Computed values

r2SCAN meta-GGA run on Zr10Ir3Pt3 (P-62m) finished: bare plasma frequency ωpl = 2.86 eV, rms Fermi velocity ⟨v_F²⟩^(1/2) = 2.56 ×10⁵ m/s, ρλ = 16.8 ×10⁻¹⁶ Ω m², smallest principal plasma frequency = 2.15 eV, ωp,max = 3.92 eV, resistivity scaling figure of merit ρλ for the best axis = 9.76 ×10⁻¹⁶ Ω m²
r2SCAN meta-GGA run on ZrNa3F7 (Cm, no. 8) finished: effective mass of electrons = 36.00 m_0
r2SCAN meta-GGA run on Pt2Sc2GeSi3 (Cm, no. 8) finished: elastic stiffness C46 = -7.0 GPa
r2SCAN meta-GGA run on Bi2S3O12 (C2/c, no. 15) finished: mh* (∥ b) = 2.2 m_0, hole eff. mass (4° from c) = 7.7 m_0, hole effective mass at 4° from the a* axis = 19 m_0
r2SCAN meta-GGA run on AmPtSr2O6 (P2_1/c, no. 14) finished: computed Eg (direct) = 0.55 eV, computed Eg (with SOC) = 0.51 eV
r2SCAN meta-GGA run on Sc4Sn2CN (P-3m1) finished: Bader partial charge averaged over Sc sites = 1.62 e, Bader partial charge averaged over Sn sites = -1.10 e, Bader partial charge averaged over C sites = -2.24 e, Bader partial charge averaged over N sites = -2.04 e
r2SCAN meta-GGA run on Y7Au3 (P63mc) finished: Bader partial charge averaged over Y sites = 1.17 e, Bader partial charge averaged over Au sites = -2.74 e
r2SCAN meta-GGA run on Hf4Rh7Ge6 (Im-3m) finished: occupation n_5d per Hf atom = 2.9, occupied Hf 5d band centre relative to EF = -3.44 eV, occupation n_4d per Rh atom = 8.3, occupied Rh 4d band centre relative to EF = -3.49 eV, occupation n_4s per Ge atom = 1.3, occupied Ge 4s band centre relative to EF = -9.94 eV
HSE06 hybrid DFT run on EuH6S4O16 (P-1, no. 2) finished: computed band gap = 3.7 eV
r2SCAN meta-GGA run on Pb6B10O21 (P-1, no. 2) finished: electron effective mass me* at 8° from a = 0.80 m_0, effective electron mass at 8° to the b* axis = 1.5 m_0, electron effective mass perpendicular to the ab plane = 28 m_0
r²SCAN+rVV10 run on SnCs2As2Te6 (P-3, no. 147) finished: cell volume per atom = 39 Å³ per atom
r²SCAN+rVV10 run on Bi4Au3La3 (I-43d, no. 220) finished: absolute value of the nuclear quadrupole coupling constant of bismuth = 502 MHz, max. NQR freq. (Bi) = 83.6 MHz
r²SCAN+SOC run on SnLi2RbF8 (P-1, no. 2) finished: MAE per unit volume = 0.014 MJ/m³, E_MAE = 0.0078 meV per magnetic atom, μ₀M_spin = 0.07 T
r²SCAN+rVV10 run on C5H7N3OS (P-1, no. 2) finished: Bader partial charge averaged over C sites = 0.80 e, Bader partial charge averaged over H sites = 0.16 e, Bader partial charge averaged over O sites = -1.19 e, Bader partial charge averaged over N sites = -1.36 e, Bader partial charge averaged over S sites = 0.18 e
r²SCAN+rVV10 shifted to the HSE06 gap run on weissbergite (TlSbS2) (P-1) finished: computed onset–gap separation (E_onset − E_gap) = 0.21 eV, energy at which direct absorption first reaches 10 per micrometre = 2.47 eV, direct contribution to the absorption coefficient at 589 nm = 1.2 per μm, theoretical maximum power conversion efficiency of a 0.5 μm thick solar cell from direct absorption = 19.6 %
r2SCAN meta-GGA run on Ga5Fe2Hf4 (P2/m, no. 10) finished: net spin moment = 0.2 Bohr magnetons per atom
r2SCAN meta-GGA run on Zr3HfC2Te2 (P3m1, no. 156) finished: occupation n_5d per Hf atom = 3.0, occupation n_4d per Zr atom = 3.0, occupation n_2p per C atom = 3.3, occupied C 2p band centre relative to EF = -3.50 eV, occupation n_5s per Te atom = 1.7, occupied Te 5s band centre relative to EF = -12.57 eV
r²SCAN+rVV10 run on BiK3As6Se12 (P-3, no. 147) finished: occupied As 4s band center relative to the valence band maximum = -10.43 eV, occupation n_4p per As atom = 2.9, occupation n_4p per Se atom = 4.4, occupied Se 4p band center relative to the valence band maximum = -2.27 eV
r2SCAN meta-GGA run on TiHfCuS4 (Imma, no. 74) finished: electronic density of states at the Fermi level N(EF) = 0.33 per eV per atom
r2SCAN meta-GGA run on IrBi2AgO6 (R3, no. 146) finished: Ag 4d PDOS at EF (states/eV/Ag atom) = 0.060, Bi 6s PDOS at EF (states/eV/Bi atom) = 0.033, Bi 6p PDOS at EF (states/eV/Bi atom) = 0.027, Ir 5d PDOS at EF (states/eV/Ir atom) = 0.59, O 2p PDOS at EF (states/eV/O atom) = 0.11
r2SCAN meta-GGA run on AgIrY3 (Fmmm, no. 69) finished: Bader partial charge averaged over Y sites = 1.46 e, Bader partial charge averaged over Ir sites = -2.65 e, Bader partial charge averaged over Ag sites = -1.72 e
r2SCAN meta-GGA run on Mg7La4Ge6 (C2/m, no. 12) finished: ε2^inter(3 eV) = 18, ε2^inter(5 eV) = 7.6
r2SCAN meta-GGA run on CoFeZr2 (P4/mmm, no. 123) finished: electronic density of states at the Fermi level N(EF) = 0.52 per eV per atom
r2SCAN meta-GGA run on Zn15Pd2Y2 (R-3m, no. 166) finished: ε2^inter(0.5 eV) = 121, ε2^inter(0.75 eV) = 82, ε2^inter(1 eV) = 55, ε2^inter(1.25 eV) = 32, ε2^inter(1.5 eV) = 22, ε2^inter(2 eV) = 14